Calculated properties

Q: What does SevenNet-l3i5 (machine-learned potential) give for trigonal Li-Ni-Cu compound Li2NiCu9 (P-3m1)?
A: The ΘD (elastic) is 340.4 K.

Task: estimate the optB88-vdW result for the (110) surface plane of tetragonal Hf3P (hafnium phosphide) (I-4) (t_film = 15.0 Å).
Answer: work function 3.62 eV